{"formula": "In5Al2As4P3", "sg": "R3m, no. 160", "case": "+6.75% shear strain between [1-100] and [0001]", "xc": "DFT-r2SCAN", "energy relative to the unstrained cell [meV/atom]": 11.41, "shear stress [GPa]": 2.141}
{"formula": "intermetallic Ru2CuAl3", "sg": "Amm2, no. 38", "xc": "DFT-PBEsol", "bulk modulus [GPa]": 177}
{"formula": "TiGeO4", "sg": "I-4m2", "xc": "DFT-r2SCAN", "calculated band gap [eV]": 2.8}
{"formula": "Ba2Au4ZnGaIn2", "sg": "C222, no. 21", "case": "+1% biaxial strain in the (001) plane", "xc": "DFT-r2SCAN", "volume [Å³ per atom]": 25}
{"formula": "CdMg3O4", "sg": "R-3m", "xc": "DFT-r2SCAN", "elastic constant C33 [GPa]": 334.1, "elastic constant C44 [GPa]": 86.44, "Poisson's ratio (Hill average)": 0.244, "longitudinal speed of sound in a polycrystal [km/s]": 7.585, "transverse speed of sound in a polycrystal [km/s]": 4.415, "elastic Debye temperature [K]": 671.8}
{"formula": "Zn4Se3Te", "sg": "I-42m", "xc": "MACE-MPA-0+D3(BJ) (machine-learned potential)", "elastic constant C44 [GPa]": 35.49, "Poisson's ratio (Hill average)": 0.323, "longitudinal speed of sound in a polycrystal [km/s]": 4.152, "transverse speed of sound in a polycrystal [km/s]": 2.123, "elastic Debye temperature [K]": 244.9}
{"formula": "intermetallic HfTiMoCo", "sg": "P4mm, no. 99", "xc": "MACE-MPA-0 (machine-learned potential)", "shear modulus (Hill average) [GPa]": 54.93, "Young's modulus (Hill average) [GPa]": 147.6, "elastic constant C11 [GPa]": 253.6, "elastic constant C12 [GPa]": 109.2, "elastic constant C13 [GPa]": 104.2, "elastic constant C33 [GPa]": 273.0}
{"formula": "ZrPdGe (zirconium palladium germanide)", "sg": "P63mc, no. 186", "xc": "DFT-PBEsol", "calculated band gap [eV]": 0.0}
{"formula": "Ag6BiSb", "sg": "Pmm2", "xc": "DFT-r2SCAN", "density [g/cm³]": 10.14, "mean distance to the nearest neighbour [Å]": 2.945, "lattice constant a [Å]": 4.847, "lattice constant b [Å]": 6.056, "lattice constant c [Å]": 5.457, "mean distance from Sb to its 12 nearest neighbours [Å]": 3.057}
{"formula": "Sc2InAlN4 (scandium indium aluminum nitride)", "sg": "Cmmm, no. 65", "xc": "DFT (LDA)", "lowest optical phonon at the zone centre (negative if imaginary) [cm⁻¹]": 140.8}
{"formula": "BeLi2Br4", "sg": "I-42m", "xc": "DFT-HSE06", "remark": "doubtful", "hole mass (harmonic mean over directions) [m_e]": 2.420}
{"formula": "B2AsP", "sg": "Cm, no. 8", "xc": "MS-B86bl", "formation energy [eV per atom]": -0.3}